NbSeTe, isolated sheet by DFT-PBEsol -> mean nearest-neighbor separation 2.645 Å, thickness d from the bottommost to the topmost atom 3.672 Å, unit cell dimension a 3.499 Å, lattice parameter b 6.132 Å, mean bond length between the Nb site and its 8 nearest neighbours 2.852 Å
InGaAl₂O₆ in No. 146, +2.4% biaxial strain in (0001), no Poisson relaxation by DFT-PBE -> mean nearest-neighbor separation 1.966 Å, shortest Al nearest-neighbour distance 1.914 Å, longest center-to-vertex distance in the Al coordination polyhedron 2.051 Å
PtPdRu2Si4 in Pm, on the lattice of PtPdNi2Si4 by DFT-PBE -> mean nearest-neighbor separation 2.401 Å, mean bond length between the Ru site and its 10 nearest neighbours 2.602 Å
InBNAs in No. 156, in the unit cell of GaBNAs by rev-vdW-DF2 -> mean nearest-neighbor separation 2.050 Å, In-site bond distance averaged over the first neighbor shell 2.378 Å
TiCr₃Al₂C₂ in No. 156, +1.12% shear deformation between [11̄00] and [112̄0] by DFT-PBEsol -> mean nearest-neighbor separation 2.132 Å, shortest Al nearest-neighbour distance 2.634 Å, longest center-to-vertex distance in the Al coordination polyhedron 2.880 Å
tetragonal Nb₅Ge₃, +2% biaxial strain in (001), no Poisson relaxation by DFT-r2SCAN -> mean nearest-neighbor separation 2.665 Å, shortest Nb nearest-neighbour distance 2.654 Å, longest center-to-vertex distance in the Nb coordination polyhedron 3.253 Å
AuCu3-type ScGa₃, in the unit cell of ScAl₃ by DFT-PBE -> mean nearest-neighbor separation 2.903 Å, mean bond length between the Ga site and its 12 nearest neighbours 2.903 Å
Pt₂Ni₂GeSi₃ in No. 6, uniaxially strained by +2% along [100], zero transverse strain by DFT-PBEsol -> mean nearest-neighbor separation 2.356 Å, shortest Pt nearest-neighbour distance 2.384 Å, longest center-to-vertex distance in the Pt coordination polyhedron 2.880 Å
HfMoN₂ in No. 174, uniaxially strained by +3% along [0001], zero transverse strain by DFT-PBE -> mean nearest-neighbor separation 2.080 Å, shortest Mo nearest-neighbour distance 2.003 Å, longest center-to-vertex distance in the Mo coordination polyhedron 2.219 Å
HfNbSe₄, isolated sheet, uniaxial strain of +1% in the sheet plane, transverse to the shortest primitive vector, no Poisson relaxation by DFT-PBEsol -> mean nearest-neighbor separation 2.611 Å, thickness d from the bottommost to the topmost atom 3.251 Å, shortest Nb nearest-neighbour distance 2.604 Å, longest center-to-vertex distance in the Nb coordination polyhedron 2.606 Å
MnCoGa₂ in No. 139, uniaxially strained by -2.25% along [001], zero transverse strain by DFT-PBEsol -> mean nearest-neighbor separation 2.522 Å, shortest Co nearest-neighbour distance 2.522 Å, longest center-to-vertex distance in the Co coordination polyhedron 2.740 Å
WC in P63mc, on the lattice of WN by DFT-PBEsol -> mean nearest-neighbor separation 1.995 Å, mean bond length between the C site and its 4 nearest neighbours 2.043 Å
CdI2-type PdTe₂, +1.6% biaxial strain in (0001), no Poisson relaxation by DFT-PBEsol -> mean nearest-neighbor separation 2.717 Å, shortest Te nearest-neighbour distance 2.717 Å, longest center-to-vertex distance in the Te coordination polyhedron 2.717 Å
Sb₂GaP₂As in No. 44, in the unit cell of In₂GaP₂As by DFT-PBE -> mean nearest-neighbor separation 2.495 Å, mean bond length between the Sb site and its 4 nearest neighbours 2.643 Å
HfTiSi₂ in No. 38, in the unit cell of HfTiGe₂ by DFT-PBEsol -> mean nearest-neighbor separation 2.635 Å, mean bond length between the Si site and its 12 nearest neighbours 2.916 Å
GeSiO₄ in No. 216, in the unit cell of SnSiO₄ by DFT-r2SCAN -> mean nearest-neighbor separation 1.714 Å, mean bond length between the Ge site and its 4 nearest neighbours 1.821 Å
AgCuAl₂Se₄ in No. 82, in the unit cell of AgCuGa₂Se₄ by DFT-PBEsol -> mean nearest-neighbor separation 2.437 Å, mean bond length between the Al site and its 4 nearest neighbours 2.417 Å
GaAl₃P₄ in No. 8, in the unit cell of GaAl₃As₄ by DFT-PBEsol -> mean nearest-neighbor separation 2.457 Å, mean bond length between the P site and its 4 nearest neighbours 2.458 Å
ScSb₃SeTe₅, isolated sheet by DFT-PBEsol -> mean nearest-neighbor separation 2.874 Å, thickness d from the bottommost to the topmost atom 7.326 Å, unit cell dimension a 4.143 Å, lattice parameter b 7.238 Å, mean bond length between the Sc site and its 6 nearest neighbours 2.923 Å
PbTe, isolated sheet, in the unit cell of SnTe by DFT (LDA) -> mean nearest-neighbor separation 3.002 Å, thickness d from the bottommost to the topmost atom 3.410 Å, mean bond length between the Pb site and its 5 nearest neighbours 3.130 Å
zinc-blende SiGe in F-43m, +1.6% biaxial strain in the (110) plane, other dimensions held by DFT-PBEsol -> mean nearest-neighbor separation 2.417 Å, shortest Ge nearest-neighbour distance 2.417 Å, longest center-to-vertex distance in the Ge coordination polyhedron 2.430 Å
VSe₂, isolated sheet, isotropic in-plane strain of +1% by DFT-PBE -> mean nearest-neighbor separation 2.516 Å, thickness d from the bottommost to the topmost atom 3.183 Å, shortest V nearest-neighbour distance 2.516 Å, longest center-to-vertex distance in the V coordination polyhedron 2.516 Å
Ba₂TiRuO₆ in No. 139, in the unit cell of Sr₂TiRuO₆ by DFT-r2SCAN -> mean nearest-neighbor separation 2.113 Å, mean bond length between the Ba site and its 12 nearest neighbours 2.772 Å
PbSnBr₂I₂ in No. 6, +2.4% biaxial strain in (001), no Poisson relaxation by rev-vdW-DF2 -> mean nearest-neighbor separation 3.094 Å, shortest Sn nearest-neighbour distance 2.939 Å, longest center-to-vertex distance in the Sn coordination polyhedron 3.340 Å